Computed values

When the Langmuir–Hinshelwood step SiN(CH3)2* + H* → HN(CH3)2* + Si* on Si-terminated Mo5Si3(110) is calculated with rev-vdW-DF2 (remark: the saddle is only one stage's, and another may be higher; DFT didn't follow the whole path), the breaking N-Si bond distance at the TS is 1.88 Å, the N-H separation at the saddle point for the nascent bond is 1.45 Å, the imaginary frequency of the transition state (magnitude, rigid slab) is 1346 cm^-1, the net adsorbate charge at the transition state from Bader analysis is -0.07 e and the ZPE correction to the forward barrier is -0.07 eV.